- alpha-Al₂O₃, complex formed by a Mg-on-Al substitution and an Y-on-Al substitution, charge 0, spin 1/2, about C1 symmetry, nucleus: Al with 6 O at 1.85 to 1.98 Å, 1.87 Å from the atom with the most spin: HSE06 (remark: the isotropic part lacks core polarization) principal ²⁷Al hyperfine coupling of smallest magnitude -14.2 MHz, intermediate-magnitude principal component of A(²⁷Al) -16.4 MHz, largest-magnitude principal value of the ²⁷Al hyperfine tensor -17.1 MHz
- wurtzite AlN (space group P6₃mc), complex formed by an O-on-N substitution and a Zr-on-Al substitution, charge 0, spin 1, about Cs symmetry, nucleus: Al with 3 N at 1.88 to 1.93 Å and 1 O at 1.97 Å, 2.76 Å from the atom with the most spin: HSE06 (remark: the ground state is unsure; the isotropic part lacks core polarization) principal ²⁷Al hyperfine coupling of smallest magnitude 18.4 MHz, intermediate-magnitude principal component of A(²⁷Al) 23.6 MHz, largest-magnitude principal value of the ²⁷Al hyperfine tensor 34.8 MHz